DFT results

shorted capacitor of polar (Pca21) Hf0.5Zr0.5O2 (001) on Ti-ended TiN(111) and under Ta(110), 8 cation planes thick, ordered alloy, rock-salt TiN and bcc Ta strained to fit the film, abrupt single-domain model, polarization counted from cubic fluorite, polarized away from the top interface; r2SCAN+rVV10 (remark: not checked against measurements; the film became distorted at an interface); out-of-plane polarization ratio P_mid-film/P_bulk 89 %
a shorted capacitor of wurtzite ZnO (0001) between W-ended WN(0001) electrodes, 8 cation planes thick, NiAs-type WN strained to fit the film, single domain; r2SCAN+rVV10 (remark: not checked against measurements; an interface reacted; carriers spilled into the film in r2SCAN+rVV10, so barriers and fields reflect a pinned band edge, not the interface); out-of-plane polarization ratio P_mid-film/P_bulk 95 %
zero-bias MIM junction of FE Hf0.5Zr0.5O2(001) (Pca2_1) with Mo(110) on both sides, 8 cation planes thick, ordered alloy, bcc Mo strained to fit the film, abrupt single-domain model, polarization counted from cubic fluorite, with Mo in place of all the outermost cations and 1 O added for each outermost cation at its top interface, polarized away from the top interface; r2SCAN+rVV10 (remark: not checked against measurements; the film became distorted at an interface); out-of-plane polarization ratio P_mid-film/P_bulk 76 %
short-circuited HfN(001)/Hf0.5Zr0.5O2(001)/HfN(001) heterostructure with Hf0.5Zr0.5O2 in the polar orthorhombic phase (Pca2_1), d = 8 cation planes, ordered cation sublattice, B1-phase HfN strained to be commensurate with the film, one domain, abrupt junctions, P referred to the cubic fluorite parent phase; r2SCAN+rVV10 (remark: not checked against measurements; the film became distorted at an interface); out-of-plane polarization ratio P_mid-film/P_bulk 83 %
zero-bias MIM junction of FE Hf0.5Zr0.5O2(111) (Pca2_1) with Ru(0001) on both sides, 6 cation planes thick, ordered alloy, hcp Ru strained to fit the film, abrupt single-domain model, polarization counted from cubic fluorite, with Sc in place of all the outermost cations and 1/2 O removed for each outermost cation at its top interface, polarized toward the top interface; r2SCAN+rVV10 (remark: not checked against measurements); out-of-plane polarization ratio P_mid-film/P_bulk 112 %
(001)-oriented polar orthorhombic Hf0.5Zr0.5O2 (space group Pca2_1) between short-circuited titanium-terminated TiN(111) electrodes, 8 cation planes thick, ordered alloy, rock-salt TiN strained to fit the film, single domain, polarization counted from cubic fluorite, with Si in place of all the outermost cations at its top interface, polarized away from the top interface; r2SCAN+rVV10 (remark: not checked against measurements; an interface reacted; the film became distorted at an interface); out-of-plane polarization ratio P_mid-film/P_bulk 79 %
a shorted capacitor of wurtzite Al0.67Sc0.33N (0001) between Pt(111) electrodes, 8 cation planes thick, ordered alloy with zigzag chains of the rarer cation, fcc Pt strained to fit the film, single domain, with 1/3 O added for each outermost cation at its top interface, polarized toward the top interface; r2SCAN+rVV10 (remark: not checked against measurements; an interface reacted); out-of-plane polarization ratio P_mid-film/P_bulk 95 %
wurtzite AlN(0001) capacitor with short-circuited Ag(001) electrodes, tFE = 8 cation layers, Ag (FCC) strained to match the FE, single domain, abrupt metal/FE interfaces; r2SCAN+rVV10 (remark: not checked against measurements; the electrode is strained by up to 7.0%; an electrode reconstructed); out-of-plane polarization ratio P_mid-film/P_bulk 97 %